{"formula": "ordered WReS2.5Te1.5", "sg": "P3m1", "case": "-1% isotropic strain within the (0001) plane", "xc": "SCAN+rVV10", "electronic DOS in a window of about ±0.4 eV centered on the Fermi energy [states/eV per atom]": 0.321, "energy difference ΔE with respect to the unstrained lattice [meV atom⁻¹]": 2.861, "average of the two in-plane principal stresses (tension taken as positive) [GPa]": -2.330}
{"formula": "Ta4V3CrFe4", "sg": "P2/m", "xc": "r2SCAN", "electronic DOS in a window of about ±0.4 eV centered on the Fermi energy [states/eV per atom]": 1.102, "Hill-averaged shear modulus G_H [GPa]": 91.43, "E_VRH [GPa]": 244.6, "Poisson's ratio ν_H in the Hill approximation": 0.338, "polycrystalline P-wave velocity [km/s]": 5.615, "transverse wave speed c_T in a polycrystalline solid [km/s]": 2.779}
{"formula": "SnPt3Te8", "sg": "P-3m1", "case": "-1% isotropic strain within the (0001) plane", "xc": "HSE06+D3(BJ)", "electronic DOS in a window of about ±0.4 eV centered on the Fermi energy [states/eV per atom]": 0.275}
{"formula": "Fe2AgGa3", "sg": "P4/mmm", "case": "AFM, alternating (110) planes", "xc": "PBEsol+SOC", "electronic DOS in a window of about ±0.4 eV centered on the Fermi energy [states/eV per atom]": 0.776, "maximum spin magnetic moment on a single atom [Bohr magnetons]": 0.965, "maximum magnitude of the site-projected orbital moment [Bohr magnetons]": 0.042, "energy difference E − E(FM start) [meV per Fe atom]": -5.94}
{"formula": "ordered ZrS0.5Se1.25Te0.25", "sg": "P3m1", "case": "-1.5% isotropic strain within the (0001) plane", "xc": "r2SCAN+D3(BJ)", "electronic DOS in a window of about ±0.4 eV centered on the Fermi energy [states/eV per atom]": 0.185, "energy difference ΔE with respect to the unstrained lattice [meV atom⁻¹]": 5.225, "average of the two in-plane principal stresses (tension taken as positive) [GPa]": -2.072}
{"formula": "ZrTaMo2S8", "sg": "Pmm2", "xc": "GFN1-xTB (tight binding)", "remark": "doubtful: it relaxed to a cell whose proportions differ from the given one's by over 8%", "electronic DOS in a window of about ±0.4 eV centered on the Fermi energy [states/eV per atom]": 0.592}
{"formula": "MnO4", "sg": "P2/m", "case": "no spin", "xc": "rev-vdW-DF2", "electronic DOS in a window of about ±0.4 eV centered on the Fermi energy [states/eV per atom]": 0.676, "total energy relative to the ferromagnetically initialized calculation [meV per Mn atom]": 81.74}
{"formula": "CaFe4Sb12", "sg": "Im-3", "case": "no spin", "xc": "SCAN", "electronic DOS in a window of about ±0.4 eV centered on the Fermi energy [states/eV per atom]": 0.877}
{"formula": "Hf4GaO8", "sg": "F-43m", "case": "-1.5% isotropic strain within the (001) plane", "xc": "r2SCAN+SOC", "electronic DOS in a window of about ±0.4 eV centered on the Fermi energy [states/eV per atom]": 0.220, "energy difference ΔE with respect to the unstrained lattice [meV atom⁻¹]": 2.443, "average of the two in-plane principal stresses (tension taken as positive) [GPa]": -1.534}
{"formula": "ZrFeOs2B2", "sg": "Cmmm", "case": "spins 120° spiral", "xc": "PBEsol", "electronic DOS in a window of about ±0.4 eV centered on the Fermi energy [states/eV per atom]": 0.753, "maximum spin magnetic moment on a single atom [Bohr magnetons]": 1.061}
{"formula": "Au2CuAlTe4", "sg": "Fmm2", "xc": "r2SCAN", "electronic DOS in a window of about ±0.4 eV centered on the Fermi energy [states/eV per atom]": 0.492}
{"formula": "Ti3NbAl8", "sg": "Cm", "case": "-1% uniaxial strain along [010]", "xc": "r2SCAN", "electronic DOS in a window of about ±0.4 eV centered on the Fermi energy [states/eV per atom]": 0.406, "energy difference ΔE with respect to the unstrained lattice [meV atom⁻¹]": 0.952, "longitudinal stress in uniaxial tension (+) or compression (−) [GPa]": -1.767}
{"formula": "NbW3S4Te4", "sg": "Pm", "xc": "rev-vdW-DF2", "electronic DOS in a window of about ±0.4 eV centered on the Fermi energy [states/eV per atom]": 0.315}
{"formula": "BiSb3S3", "sg": "R-3m", "case": "+2% equibiaxial strain in (0001), other strain components zero", "xc": "r2SCAN+D3(BJ)", "electronic DOS in a window of about ±0.4 eV centered on the Fermi energy [states/eV per atom]": 0.087, "energy difference ΔE with respect to the unstrained lattice [meV atom⁻¹]": 8.269, "average of the two in-plane principal stresses (tension taken as positive) [GPa]": 2.329}
{"formula": "ordered Ta0.5Nb0.5S2", "sg": "Pm", "xc": "vdW-DF-cx", "electronic DOS in a window of about ±0.4 eV centered on the Fermi energy [states/eV per atom]": 0.658}
{"formula": "Mg3PdAu5Zn3", "sg": "Imm2", "xc": "LDA", "electronic DOS in a window of about ±0.4 eV centered on the Fermi energy [states/eV per atom]": 0.254}